crystal & space group & system & functional & remark & energy of substitution [eV] \\
\hline
Ag1 Ge4 Ni3 Y2 & C222, no. 21 & substitutional La on the Y site (La_Y), 1/6 substitution & r2SCAN & - & 0.0 \\
Fe1 Pt5 & C2/m, no. 12 & substitutional Co on the Pt site (Co_Pt) (site 2 of 3), 1/40 substitution & r2SCAN & doubtful: the cells may be in different spin or electronic states, so their differences needn't come from the stated change & 0.2 \\
HfSi2 (hafnium disilicide) & C2/c, no. 15 & substitutional Ni on the Si site (Ni_Si) (next to 6 Hf and 2 Si), 1/20 substitution & PET-OMat-S (machine-learned potential) & - & -0.2 \\
Hf2 Nb2 S7 Te1 & Cm, no. 8 & substitutional N on the S site (N_S) (site 2 of 7), 1/14 substitution & r²SCAN+D3(BJ) & doubtful & 0.7 \\
O11 Sr1 Ta2 V2 & Cm, no. 8 & substitutional Nb on the vanadium site (Nb_V) (site 2 of 2), 1/4 substitution & PBEsol & doubtful: two programs disagree under PBEsol & -0.4 \\
B2 TiRu & Pm-3m, no. 221 & substitutional Na on the Ti site (Na_Ti), 1/16 substitution & r2SCAN & - & 3.8 \\
Cr4 Mo1 Nb1 & F-43m, no. 216 & substitutional Re on the Mo site (Re_Mo), 1/4 substitution & BLYP & doubtful: it includes the strain energy of another functional's geometry & -0.1 \\
Hg2 Mo2 O7 & P-1, no. 2 & substitutional vanadium on the Mo site (site 1 of 2), 1/8 substitution & r2SCAN & - & 0.9 \\